Boltzmann equation in PET-OMat, on a structure that the potential relaxed and DFT didn't gives InGd3O6 (R-3, no. 148) (temperature: 300) (remark: without scattering by spins) a lattice thermal conductivity along b at 300 K by the Boltzmann equation in a learned potential of 8.20 W/(m K) and a lattice thermal conductivity along c at 300 K by the Boltzmann equation in a learned potential of 7.31 W/(m K).
a thermal average over PBEsol's bands (fitted to HSE06's) predicts that MgAl2SiN4 (Pmn21) (carriers: holes) has a holes' conductivity mass on HSE06's bands of 1.749 mₑ.
r²SCAN gives the (1 0 1) surface of chalcopyrite-type LiPN2 (remark: may be polar) a surface energy of 2.41 J/m².
PBEsol+U, for one domain at 0 K gives NiRhTeO6 (P42nm) a size of the longitudinal piezoelectric coefficient d along c of 0.9 pC/N.
TASK gives Ge2SeS (Pmc2_1, no. 26) a computed excess of the least direct gap over the band gap in TASK of 0.04 eV.
r²SCAN predicts that Co2NdAsN (Cmcm, no. 63) has a formation energy of -0.74 eV per atom.
r²SCAN with the coupling to phonons gives BaCaCd4 (P6/mmm) a Sommerfeld coefficient γ in r2SCAN of 21.72 mJ/(mol K²).
r²SCAN gives Fe3Mn (Pm-3m, no. 221) a formation energy of 0.11 eV per atom.
r²SCANh gives AuBaO2 (C2/m, no. 12) (remark: without LO-TO splitting) a highest zone-center phonon frequency of 619 cm⁻¹.
r²SCAN+rVV10, with independent particles predicts that Sb3Te2 (R-3m, no. 166) has a film's extinction coefficient k at 193 nm of 1.57 and a film's refractive index n at 193 nm of 1.30.
Experiment gives GaLiS2 (Pna21) a density of 2.94 g/cm³ (calculated X-ray density). r²SCAN predicts that GaLiS2 (Pna2_1, no. 33) has a density of 2.91 g/cm³, an energy above competing phases of -103 meV/atom and a cohesive energy of 3.76 eV/atom.
r²SCAN, from the Fermi surface gives Mo3Nb (Immm, no. 71) a mean plasma frequency of 7.46 eV.